compound & symmetry & theory & formation energy [eV/atom] \\
\hline
Bi$_2$CuAgO$_2$Se$_2$ & P$\bar{4}$m2 & DFT (PBEsol) & -0.68 \\
GaZnCuIr & I$\bar{4}$m2 & DFT (PBEsol) & -0.24 \\